First-principles data

HfNCl (Pmmn) was studied in PBE+D3, where its ρ equals 6.53 g/cm3.
Ba₂HfSnO₆ (P4/mmm) (carriers: electrons) was studied in a calculation of masses (PBEsol's bands fitted to HSE06's, without spin-orbit coupling), where its effective mass m* of electrons along the axis of smallest mass from the HSE06 hybrid functional equals 0.33 mₑ, its me* (HSE06, heaviest direction) equals 0.50 mₑ, its m*_DOS,e (HSE06) equals 0.37 mₑ, its assured HSE06 electron DOS effective mass equals 0.37 mₑ, its electron Fermi-surface complexity factor calculated with the HSE06 hybrid functional equals 1.0 and its assured Nv*K* for electrons (HSE06) equals 1.0.
BaZn2P2 (I4/mmm) (temperature: 300) was studied in Boltzmann equation in PET-MAD, on a structure that the potential relaxed and DFT didn't, where its fractional contribution of the wave-like channel to κph at T = 300 K from the BTE using a machine-learning potential (MLP) equals 3 %, its relative contribution of four-phonon processes to the scattering of heat-carrying modes at 300 K, from the Boltzmann transport equation with a machine-learned potential equals 18 % and its MLIP-BTE mean free path Λ50 at 50% thermal conductivity accumulation at 300 K equals 21.5 nm.
TiNbO₃N (Imm2) was studied in r2SCAN, where its mean atomic volume equals 12 Å3/atom.
Hf₂SiAsTe₂ (P4̄m2) was studied in r2SCAN+rVV10, where its heat of formation equals -0.8 eV per atom.
TlBa₂PaO₆ (C2/m) was studied in r2SCAN, where its heat of formation equals -2.9 eV per atom.
LaICl₂ (P2₁/m) was studied in r2SCAN+rVV10, where its total (electronic + ionic) dielectric constant equals 10.
Within BEEF-vdW, ZrAl3-type Pd3In (I4/mmm) is found to have a ρ of 10.66 g/cm3 and a D(EF) of 0.21 per eV per atom.